crystal	system	functional	MBO of the extra H–Al bond between the two reactants	overall charge on the first reactant's atoms by Hirshfeld (stockholder) partitioning [e]
the product complex of the gas-phase ligand exchange AlH(CH3)2 + AlI3 → AlH(CH3)I + Al(CH3)I2	singlet	ωB97X-D3(BJ)	0.47	-0.04
pre-reaction complex of the gas-phase ligand exchange Zn(C$_{2}$H$_{5}$)$_{2}$ + AlI$_{3}$ → Zn(C$_{2}$H$_{5}$)I + Al(C$_{2}$H$_{5}$)I$_{2}$	S = 0	ωB97X-D3(BJ)	0.15	0.02